Calculated properties

Within r²SCAN+rVV10, the etch step (*Si)2(*SiBr)SiBr + Cl(g) → (*Si)2SiBrCl + *SiBr• (Cl• breaking the Si-Si dimer bond) on mono-Br-terminated Si(100)-(2×1) (one Br bonded to each dimer atom) (1.18 nm² cell) (remark: without the halogen atom's spin-orbit coupling) is found to have a ZPVE correction to the saddle-point energy relative to isolated reactants of 0.00 eV, a zero-point energy correction to the pre-reaction adsorption energy of 0.01 eV and a zero-point energy correction to the reaction energy, from separated reactants to product of 0.03 eV. Within r²SCAN+rVV10, the reaction Si-O + HBr → Si-Br + H-O of one molecule with one Si-O bond in vitreous Hf<sub>2</sub>Si<sub>2</sub>O<sub>5</sub>N<sub>2</sub> (at one 1.67 Å bond picked as typical, with the attacked Si bonded to 2 O and 2 N, and the leaving O to 2 Si at an angle of 129° to the bond) (remark: a learned potential made the glass; other bonds change too; the highest of 2 saddles) is found to have a zero-point energy correction to the transition-state energy relative to the free gas and the empty glass of 0.02 eV.